First-principles data

Crystal; Space group; Case; Functional; Remark; Result
triclinic Ga4AlInN2As4; P1, #1; -; PET-OMat-S (machine-learned potential); -; bulk elastic modulus 73 GPa
monoclinic LaAlSeS; Pm, #6; (001) in-plane biaxial strain of +1.6%; HSE; -; maximum distance from La to its first-shell neighbors 3.196 Å
trigonal HfTi2GeC4; P3m1, #156; -; GGA-PBEsol; without LO-TO splitting; highest-frequency Γ mode without LO–TO splitting 707 cm^-1
orthorhombic PbSnSSe; Pmm2, #25; -; DFT-LDA; -; lowest optical phonon frequency at Γ (imaginary shown as negative) 35.36 cm^-1
Cu; -; (110) in-plane biaxial strain of +0.5%; GFN1-xTB (tight binding); -; "elastic strain energy 0.139 meV atom⁻¹; average of the two in-plane principal stresses (tension taken as positive) 0.362 GPa"
orthorhombic V5Si; Cmmm, #65; pressure: 3 GPa; DFT-LDA; -; density of states N(E) averaged over approximately E_F ± 0.2 eV 0.992 states/eV per atom
TiPtSi; F-43m; -; PBEsol+DMFT; -; "long-time d-shell moment in the paramagnet (maximum over sites) 0.042 μB; largest equal-time local magnetic moment of any d shell 1.573 μB"
tetragonal Cr2B; I4/mcm, #140; -; optB88-vdW; -; density of states N(E) averaged over approximately E_F ± 0.4 eV 0.854 states/eV per atom
orthorhombic Mn2InP2; Cmmm, #65; -; BEEF-vdW; "not the ground state; doubtful"; V/N 18.2 Å³ per atom
monoclinic LaY3O8; Cm, #8; -; vdW-DF-cx; -; effective mass of electrons 0.63 m_e
cubic SrPt4Ag; F-43m, #216; -; r²SCAN; -; V/N 18.5 Å³ per atom
rhombohedral Ge2Bi2S2Te3; R3m, #160; -; OFR2; -; harmonic mean of the directional hole effective masses 0.444 m_e
triclinic Mg2Ag2Ga2Se3S3; P1, #1; -; GGA-PBEsol; -; bulk elastic modulus 59 GPa
tetragonal Sc2Se; P4/nmm, #129; -; r²SCAN; -; density of states N(E) averaged over approximately E_F ± 0.2 eV 0.754 states/eV per atom
tetragonal MgCuAl; I4mm, #107; cell parameters taken from MgZnAl; rev-vdW-DF2; -; density of states N(E) averaged over approximately E_F ± 0.2 eV 0.361 states/eV per atom
rhombohedral IrPt3Rh4; R-3m, #166; -; GGA-PBEsol; -; heat of formation 0.01 eV per atom